| crystal | system | functional | remark | saddle-point energy with respect to the gaseous reactant [eV] |
|---|---|---|---|---|
| conversion of surface-bound HCHO to surface-bound CH2 and one O adatom on Rh(111) with acac preadsorbed at an areal density of 1.9 nm⁻² | 1.57 nm² cell, acac: acetylacetonate | r²SCAN+rVV10//rev-vdW-DF2 | the same calculation in rev-vdW-DF2 missed its lab check on clean surfaces' barriers; any barrier to entering the layer is left out; the slab's lower magnetic state isn't used | -0.20 |
| reaction RuCp2* → Ru(cyclo[CCHCHCHCH])(Cp)* + H* on Ru(10-15) precovered with 8.9 NH per nm² | 1.69 nm² surface supercell | r²SCAN+rVV10//rev-vdW-DF2 | the same calculation in rev-vdW-DF2 missed its lab check on clean surfaces' barriers; any barrier to entering the layer is left out | -0.38 |
| the reaction N2H4* → NH2NH* + H* on Mo(321) precovered with 1.8 acac per nm² | 1.67 nm² cell, acac: acetylacetonate | optB88-vdW//rev-vdW-DF2 | the same calculation in rev-vdW-DF2 missed its lab check on clean surfaces' barriers; the layer has a lower arrangement that the search missed; any barrier to entering the layer is left out | -1.17 |
| reaction Ir(C2H4)2(Cp)* → Ir(C2H4)(Cp)* + C2H4* on Ir(211) precovered with 1.6 (Cp) per nm² | 1.82 nm² surface supercell | optB88-vdW//rev-vdW-DF2 | the same calculation in rev-vdW-DF2 missed its lab check on clean surfaces' barriers | -2.25 |